First-principles data

crystal  system  theory  remark  result
the gas-phase dissociative ionization e⁻ + HfF(OH)3 → Hf(OH)3⁺ + F + 2 e⁻  -  PBE0-D3(BJ)//ωB97X-D3(BJ)  not checked against measurements  0 K thermochemical threshold energy 13.17 eV
amorphous InGaZnO4 (cooled at 270 K/ps)  O atom (bonded to 3 In and 1 Zn; 2.92 Å from the defect) at interstitial H (charge +1; as a hydroxyl; nearest metals Zn at 2.4 Å, Zn at 2.5 Å, Zn at 2.6 Å, Ga at 2.6 Å and In at 2.6 Å)  LAK on r2SCAN geometries  such values missed their lab check; a learned potential made the glass  ¹⁷O quadrupole coupling constant (C_Q) 2.50 MHz
gaseous HfOCl⁻  singlet, anion of: chlorooxohafnium  ωB97X-D3(BJ)  -  Hf–O distance 1.768 Å; Hf–Cl distance 2.448 Å; angle between the Hf–Cl and Hf–O bonds 117 deg
CH4/fluorinated α-Al2O3(0001) (15.3 bridging F nm⁻²)  coverage 0.73 per nm², intact  rev-vdW-DF2//r2SCAN+rVV10  not checked against measurements  adsorbate binding energy Eb (more negative = stronger binding) -0.10 eV
hydroxyl-covered monoclinic HfO2(-111) with OH densities of 2.3 nm⁻² (terminal) and 2.3 nm⁻² (bridging)  surface Hf atom (bonded to 6 O, and to O of the adsorbate; 1.5 Å below the adsorbate-free surface's top heavy atom; one of 2 alike) beside intact adsorbed acetylacetone (enol), coverage 0.76 per nm²  HSE06 ΔSCF on r2SCAN+rVV10 geometries  its lab check passed, but had no case like this; its calibration, in a metal, may not carry over; at best metastable, as a reacted form is lower; a bond of the surface opens; less sure for a transition metal in a compound  Hf 4f7/2 XPS peak position on a binding-energy scale zeroed at the adsorbate-free surface's vacuum level and calibrated with one measured line 21.35 eV
the gas-phase dissociation AlH2(CF3) → AlH2 + CF3  -  B2GP-PLYP-D3(BJ)//ωB97X-D3(BJ)  not checked against measurements  bond strength (BDE, 0 K) 3.33 eV
hydrogen-covered Si(001)-(2×1) surface, apart from the reaction site, with one tin atom in the nearest equivalent top-layer site that has no bond to the reaction site  reaction SiHCl3(g) → SiHCl2* + Cl* (dissociative adsorption) at the two atoms of one dimer (bare Si and bare Si), 2.36 nm² cell  r2SCAN+rVV10  -  d(Si–Si) at the TS (bond formed) 3.10 Å; TS distance between the Cl and Si atoms that become bonded 2.42 Å; TS bond length of the Si–Cl bond that is cleaved 2.16 Å; lower bound on the size of the imaginary frequency along the reaction coordinate at the TS 100 cm-1
gas-phase dissociative electron attachment e⁻ + SiMe(vinyl) → SiMe⁻ + C2H3  -  r2SCAN-D4//ωB97X-D3(BJ)  not checked against measurements  0 K thermochemical threshold energy 2.39 eV
tetragonal P4mm PbZr0.5Ti0.5O3(001) ferroelectric capacitor with Al(001) electrodes under short-circuit boundary conditions  17 cation planes thick, ending in (Zr,Ti)O2, ordered alloy, fcc Al strained to fit the film, abrupt single-domain model, planes counted from the interface that the polarization points away from  r2SCAN+rVV10  not checked against measurements  g(EF) for cation layer 1 0.15 per eV per cation; g(EF) for cation layer 2 0.0088 per eV per cation; g(EF) for cation layer 3 0.21 per eV per cation; g(EF) for cation layer 4 0.0025 per eV per cation; g(EF) for cation layer 5 0.072 per eV per cation; g(EF) for cation layer 6 0.00028 per eV per cation
AlF adlayer on the Al/Ir-terminated IrAl(110) surface  1.02 nm² cell  rev-vdW-DF2  the surface itself rearranges  WF at 13.7 per nm² 4.52 eV
gaseous Mo(NMe2)⁻  quintet, anion of: (dimethylamido)molybdenum  ωB97M-V//ωB97X-D3(BJ)  -  electronic energy difference E(septet) − E(quintet) 0.35 eV
TiN(111) capped by 1 ML O in the next-layer N positions, with one in three O bearing H  bis(ethylcyclopentadienyl)ruthenium adsorbed, 0.93 nm² cell  RPBE//r2SCAN+rVV10  not checked against measurements; crowded by its periodic images  molecular adsorption energy (negative if bound) 0.26 eV